Calculated properties

Within RPBE + Boltzmann transport, Pt2Si [I4/mmm] (remark: the same calculation in r2SCAN missed its lab check) is found to have a phonon-limited electrical resistivity along a at 673 K of 12.5 uOhm cm, an electron-phonon resistivity at 673 K along [001] of 8.90 uOhm cm and a phonon-limited electrical resistivity at 673 K, averaged over directions of 11.0 uOhm cm.
Within r²SCAN + Boltzmann transport, Ni3Sn [Pmmn] (with b the longer of the a and b axes) (remark: this method missed its lab check) is found to have a phonon-limited electrical resistivity along a at 673 K of 16.7 uOhm cm, an electron-phonon resistivity at 673 K along [010] of 22.7 uOhm cm, an electron-phonon resistivity at 673 K along [001] of 18.3 uOhm cm and a phonon-limited electrical resistivity at 673 K, averaged over directions of 18.9 uOhm cm.
Within PBEsol + Boltzmann transport, Re2C [P63/mmc] (remark: the same calculation in r2SCAN missed its lab check) is found to have a phonon-limited electrical resistivity along a at 673 K of 27.3 uOhm cm, an electron-phonon resistivity at 673 K along [001] of 11.0 uOhm cm and a phonon-limited electrical resistivity at 673 K, averaged over directions of 18.3 uOhm cm.
CInTi2 MAX phase was studied in r²SCAN + SOC + Boltzmann transport (remark: the same calculation in r2SCAN missed its lab check), where its phonon-limited electrical resistivity along a at 673 K equals 23.2 uOhm cm, its electron-phonon resistivity at 673 K along [001] equals 114 uOhm cm and its phonon-limited electrical resistivity at 673 K, averaged over directions equals 31.6 uOhm cm.
Al5Ni2Zr [I4/mmm] was studied in r²SCAN + Boltzmann transport (remark: this method missed its lab check), where its phonon-limited electrical resistivity along a at 673 K equals 26.8 uOhm cm, its electron-phonon resistivity at 673 K along [001] equals 61.0 uOhm cm and its phonon-limited electrical resistivity at 673 K, averaged over directions equals 33.0 uOhm cm.
Within r²SCAN + Boltzmann transport, AlB2-type B2Sc [P6/mmm] (remark: this method missed its lab check) is found to have a phonon-limited electrical resistivity along a at 673 K of 26.9 uOhm cm, an electron-phonon resistivity at 673 K along [001] of 31.0 uOhm cm and a phonon-limited electrical resistivity at 673 K, averaged over directions of 28.1 uOhm cm.
Within r²SCAN + Boltzmann transport, hexagonal MoP (remark: this method missed its lab check) is found to have a phonon-limited electrical resistivity along a at 673 K of 31.1 uOhm cm, an electron-phonon resistivity at 673 K along [001] of 23.6 uOhm cm and a phonon-limited electrical resistivity at 673 K, averaged over directions of 28.1 uOhm cm.
Within r²SCAN + SOC + Boltzmann transport, δ-AuSn [P63/mmc] (remark: the same calculation in r2SCAN missed its lab check) is found to have a phonon-limited electrical resistivity along a at 673 K of 26.9 uOhm cm, an electron-phonon resistivity at 673 K along [001] of 37.3 uOhm cm and a phonon-limited electrical resistivity at 673 K, averaged over directions of 29.6 uOhm cm.